* trigonal HfZrTiN$_{3}$ in P3m1, no. 156, -1.6% (0001) biaxial strain: r2SCAN lattice parameter a 3.108 Å, lattice parameter c 15.57 Å, density ρ 9.169 g/cm3, average nearest-neighbor distance 2.197 Å, shortest N–neighbor distance in the first coordination shell 2.137 Å, maximum distance from N to its first-shell neighbors 2.296 Å
* orthorhombic Mo$_{2}$SSe$_{3}$ in Pmn2$_{1}$, no. 31, -1.6% (001) biaxial strain: MACE-MPA-0+D3(BJ) (machine-learned potential) elastic strain energy 7.951 meV atom⁻¹, mean biaxial stress (tension positive) -4.153 GPa
* trigonal GaAlN$_{2}$ in P3m1, no. 156: PBEsol (remark: without LO-TO splitting) highest Γ-point phonon frequency 699 cm-1
* monoclinic PtHgO$_{2}$ in P2$_{1}$/c, no. 14, +2% strain applied along the [010] axis: PBEsol lattice parameter a 4.940 Å, b-axis length 4.553 Å, lattice parameter c 5.393 Å, density ρ 11.89 g/cm3, average nearest-neighbor distance 2.033 Å, shortest O–neighbor distance in the first coordination shell 1.994 Å
* cubic MnAl in Pm-3m, no. 221: PBEsol density ρ 5.498 g/cm3, average nearest-neighbor distance 2.524 Å, lattice parameter a 2.914 Å, mean Mn-site bond distance (CN = 8) 2.524 Å [experimental value: a = 2.98 Å (CsCl type); MnAl (τ (L1_0), P4/mmm): density 5.2 g/cm³]
* monoclinic FeCrSi$_{2}$ in P2$_{1}$, no. 4, +3% [100] uniaxial strain, lateral dimensions fixed: rSCAN electronic density of states near the Fermi level (within about 0.2 eV) 0.618 states/eV per atom, spin polarization P close to the Fermi level -44.56 %, largest local magnetic moment (spin contribution) 1.128 Bohr magnetons
* NbMoN2 in P-3m1, at 5 GPa: SCAN volume 10.2 A^3/atom
* Pt2Se3Te in P-3m1, -1% biaxial strain in the (0001) plane: r2SCAN+D3(BJ) electronic density of states near the Fermi level (within about 0.4 eV) 0.276 states/eV per atom, elastic strain energy 2.021 meV atom⁻¹, mean biaxial stress (tension positive) -1.587 GPa
* MgCu2SnS4 in I-4: PBEsol lattice parameter a 5.430 Å, lattice parameter c 11.02 Å, density ρ 4.072 g/cm3, average nearest-neighbor distance 2.325 Å, shortest Sn–neighbor distance in the first coordination shell 2.442 Å, maximum distance from Sn to its first-shell neighbors 2.442 Å
* monoclinic Ti$_{4}$Ir$_{7}$Co in C2/m, no. 12: PET-OMat-S (machine-learned potential) volume 15.6 A^3/atom
* tetragonal AgLi$_{3}$H$_{8}$N$_{4}$ in I-4, no. 82, -1.5% (001) biaxial strain: PBEsol lattice parameter a 4.802 Å, lattice parameter c 11.20 Å, density ρ 2.479 g/cm3, average nearest-neighbor distance 1.306 Å, shortest Ag–neighbor distance in the first coordination shell 2.386 Å, maximum distance from Ag to its first-shell neighbors 2.724 Å
* rhombohedral PbSiCSn in R3m, no. 160, under +1.5% shear between [1-100] and [0001]: r2SCAN+rVV10 average nearest-neighbor distance 2.229 Å, shortest C–neighbor distance in the first coordination shell 1.904 Å, maximum distance from C to its first-shell neighbors 1.905 Å